Simulation summary

Task: estimate the DFT (PBEsol) result for Cr3N2 in R-3m (ε_[1-100] = -1.6%, uniaxial).
Answer: mean atomic volume 8.5 A^3/atom

Q: What does DFT (PBEsol) give for BaMgCuAs2 in I-4m2?
A: The bulk modulus is 55 GPa.

Q: What does r²SCAN0 give for Sr3As2 in P-3m1 (remark: doubtful: it relaxed to a cell whose proportions differ from the given one's by over 8%)?
A: The mean atomic volume is 33.5 A^3/atom.

Task: estimate the r2SCAN meta-GGA result for Sr3Sc2O7 in I4/mmm.
Answer: mean atomic volume 14.5 A^3/atom

Q: What does rVV10 give for W3Se2Te4 in P-6m2 (ε_[0001] = -1.6%, uniaxial) (remark: without LO-TO splitting)?
A: The top zone-centre optical mode is 273 cm^-1.

Task: estimate the r2SCAN meta-GGA result for InGa5ScP7 in R3m.
Answer: mean atomic volume 21.8 A^3/atom

Q: What does HSE06 hybrid DFT give for Rb2SnMg2Te4 in C2/m?
A: The ΔH_f is -0.95 eV/atom.

Task: estimate the DFT (PBEsol) result for Sr4MgTe5 in R-3m.
Answer: mean atomic volume 33.8 A^3/atom

Q: What does DFT (PBEsol) give for Mg6TiO8 in Fm-3m (ε_[001] = -1.5%, uniaxial) (remark: without LO-TO splitting)?
A: The top zone-centre optical mode is 653 cm^-1.

Q: What does r2SCAN meta-GGA give for M-YTaO4 in C2/c (at 1.5 GPa)?
A: The lowest optical phonon frequency at Γ (imaginary shown as negative) is 116.4 cm^-1.

Q: What does r²SCAN-L give for PbCaS2 in R-3m?
A: The mean atomic volume is 24.9 A^3/atom.

Task: estimate the DFT (PBEsol) result for cubic Hf3N4 in I-43d (ε_[110] = -3%, uniaxial) (remark: doubtful).
Answer: mean clamped-ion dielectric constant 11.76 and directionally averaged long-wavelength refractive index 3.429

Task: estimate the MS-B86bl result for InAlP2 in C2/m.
Answer: electronic DOS in a window of about ±0.4 eV centered on the Fermi energy 0.406 states/eV per atom

Q: What does GW (G0W0 from r²SCAN) give for BaCuAgSnS3Se in P1?
A: The calculated band gap is 1.67 eV.

Q: What does r2SCAN meta-GGA give for CdPdAu6 in I4/mmm?
A: The mean atomic volume is 17.4 A^3/atom.

Task: estimate the DFT (PBEsol) result for Cs2Rb2AuIBr2 in Cmmm.
Answer: mean clamped-ion dielectric constant 2.983 and directionally averaged long-wavelength refractive index 1.727

Task: estimate the HSE06 hybrid DFT result for YNiB2 in Amm2.
Answer: mean atomic volume 13.6 A^3/atom

Q: What does r2SCAN meta-GGA give for B4PAsSb2 in Amm2 (+1.5% equibiaxial strain in (010))?
A: The mean atomic volume is 15.7 A^3/atom.

Q: What does r²SCAN+rVV10 give for P2S in P21/m (remark: doubtful: it includes the strain energy of another functional's geometry)?
A: The ΔH_f is -0.09 eV/atom.
Experimentally, P4S2 (phase not stated) has a formation enthalpy of -104 kJ/mol (298 K).

Task: estimate the AM05 result for CaMg3C8 in Immm.
Answer: electron effective mass 0.46 mₑ

Q: What does HSE06 hybrid DFT give for HfTiAuCu in P4mm?
A: The calculated band gap is 0.00 eV.

Q: What does AM05 give for CaAuAlSi2 in I-4m2?
A: The ΔH_f is -0.43 eV/atom.

Task: estimate the DFT (PBEsol) result for Zn2GeSiAs4 in I-4.
Answer: mean atomic volume 21.8 A^3/atom

Task: estimate the r2SCAN meta-GGA result for K2H2S in C2/c (remark: without LO-TO splitting).
Answer: top zone-centre optical mode 4229 cm^-1